Computed values

| formula | system | theory | remark | (+1/0) charge transition level above the VBM of amorphous Al2O3 [eV] | depth of the (+1/0) defect level below the conduction band edge of amorphous Al2O3 [eV] | (+1/0) charge transition level above the VBM of amorphous SiO2 [eV] | depth of the (+1/0) defect level below the conduction band edge of amorphous SiO2 [eV] | (0/-1) charge transition level above the VBM of amorphous Al2O3 [eV] | depth of the (0/-1) defect level below the conduction band edge of amorphous Al2O3 [eV] |
|---|---|---|---|---|---|---|---|---|---|
| interstitial O atom in the vicinity of the a-Al2O3/a-SiO2 interface | 2.0 Å deep in the amorphous Al2O3 measured from interface #1, number of Al bonds 3 for charge +2 e and 4 for charge -2 e | HSE | one site in one model; a metastable level; includes a wider rearrangement of the stack; the defect moves or rebonds away from this site; not converged with the cell's size; this method missed its lab check | 1.24 | 4.20 | 1.76 | 5.71 | 1.72 | 3.72 |